First-principles data

non-crystalline HfO2 carrying 6.7 fluorine atoms per nm² of surface, surface Hf atom (bonded to 3 O and 2 F, and to F of the adsorbate; 3.4 Å below the adsorbate-free surface's top heavy atom) beside reacted NF3 (split into NO (with O from the slab, with no bond to the surface) and 3 × F (on Hf)), adsorption density 0.84 nm⁻²
functional: r2SCAN on r2SCAN+rVV10 geometries
remark: one small patch, and a learned potential made the glass; the surface is metastable, as it has a lower form; other products may be lower
atoms-in-molecules (AIM) charge on Hf in the ground state: 2.67 e
Hf Bader charge (core-hole state, incl. hole charge): 2.83 e